{"formula": "Na2ZnNCl", "sg": "P4/mmm", "xc": "r2SCAN+rVV10", "calculated Kane energy EP of the lowest direct interband transition [eV]": 2.70}
{"formula": "In2Sn17", "sg": "P1", "xc": "r2SCAN+rVV10", "calculated Kane energy EP of the lowest direct interband transition [eV]": 1.24}
{"formula": "ilmenite sodium metaantimonate", "sg": "R-3", "case": "gap: HSE06, wavelength: 589, thickness: 500", "xc": "r2SCAN meta-GGA", "calculated Kane energy EP of the lowest direct interband transition [eV]": 0.00}
{"formula": "Na2O2", "sg": "P-62m", "xc": "r2SCAN+rVV10", "calculated Kane energy EP of the lowest direct interband transition [eV]": 0.47}
{"formula": "CsSn2Br5", "sg": "I4/mcm", "xc": "r2SCAN+rVV10", "calculated Kane energy EP of the lowest direct interband transition [eV]": 2.14}
{"formula": "chlorargyrite (silver(I) chloride)", "case": "gap: HSE06, wavelength: 589, thickness: 500", "xc": "r2SCAN+rVV10", "calculated Kane energy EP of the lowest direct interband transition [eV]": 2.41}
{"formula": "KNaAu2H6", "sg": "P4/nmm", "xc": "r2SCAN meta-GGA", "calculated Kane energy EP of the lowest direct interband transition [eV]": 6.69}
{"formula": "AgLaOTe", "sg": "P4/nmm", "case": "gap: HSE06, wavelength: 589, thickness: 500", "xc": "GGA-PBE", "calculated Kane energy EP of the lowest direct interband transition [eV]": 3.40}
{"formula": "Ag2HgF4", "sg": "P4_32_12", "xc": "r2SCAN+rVV10", "calculated Kane energy EP of the lowest direct interband transition [eV]": 0.00}
{"formula": "NaLiBe2F6", "sg": "C2/c", "case": "gap: G0W0, wavelength: 157, thickness: 500", "xc": "r2SCAN meta-GGA", "calculated Kane energy EP of the lowest direct interband transition [eV]": 1.59}
{"formula": "technetium(VII) oxide", "sg": "Pbca", "xc": "r2SCAN+rVV10", "calculated Kane energy EP of the lowest direct interband transition [eV]": 0.77}
{"formula": "germanium monotelluride", "sg": "Pmn2_1", "xc": "r2SCAN meta-GGA", "calculated Kane energy EP of the lowest direct interband transition [eV]": 6.10, "calculated absorption onset offset E_onset − Eg [eV]": 0.19}
{"formula": "vacancy-ordered double perovskite cesium tin(IV) bromide", "xc": "r2SCAN meta-GGA", "calculated Kane energy EP of the lowest direct interband transition [eV]": 0.00}
{"formula": "Ga3IrSeS2", "sg": "Cm", "case": "gap: HSE06, wavelength: 589, thickness: 500", "xc": "r2SCAN+rVV10", "calculated Kane energy EP of the lowest direct interband transition [eV]": 1.61}
{"formula": "K2BaSnTe4", "sg": "I-42m", "xc": "r2SCAN+rVV10", "calculated Kane energy EP of the lowest direct interband transition [eV]": 0.00}
{"formula": "FeOCl-type titanium nitride bromide", "xc": "r2SCAN meta-GGA", "calculated Kane energy EP of the lowest direct interband transition [eV]": 1.41, "calculated absorption onset offset E_onset − Eg [eV]": 0.00}
{"formula": "h-barium titanium oxide", "xc": "r2SCAN meta-GGA", "calculated Kane energy EP of the lowest direct interband transition [eV]": 0.00}
{"formula": "RbBa4Bi3O", "sg": "I4/mcm", "xc": "r2SCAN+rVV10", "calculated Kane energy EP of the lowest direct interband transition [eV]": 0.02, "calculated absorption onset offset E_onset − Eg [eV]": 0.45}
{"formula": "BaTeI", "sg": "C2/m", "case": "gap: HSE06, wavelength: 589, thickness: 500", "xc": "r2SCAN meta-GGA", "calculated Kane energy EP of the lowest direct interband transition [eV]": 0.15}
{"formula": "hexagonal Na3Sb", "sg": "P63/mmc", "xc": "r2SCAN+rVV10", "calculated Kane energy EP of the lowest direct interband transition [eV]": 4.83, "calculated absorption onset offset E_onset − Eg [eV]": 0.09}
{"formula": "Cs2NaAs7", "sg": "R3m", "xc": "r2SCAN+rVV10", "calculated Kane energy EP of the lowest direct interband transition [eV]": 0.29, "calculated absorption onset offset E_onset − Eg [eV]": 0.23}
{"formula": "Sr2P2Se6", "sg": "P2_1/c", "xc": "r2SCAN meta-GGA", "calculated Kane energy EP of the lowest direct interband transition [eV]": 0.20}
{"formula": "LuGaS2", "sg": "R3m", "xc": "r2SCAN meta-GGA", "calculated Kane energy EP of the lowest direct interband transition [eV]": 1.66}
{"formula": "Be(OH)F", "sg": "Pmn2_1", "case": "gap: G0W0, wavelength: 157, thickness: 500", "xc": "r2SCAN meta-GGA", "calculated Kane energy EP of the lowest direct interband transition [eV]": 1.34}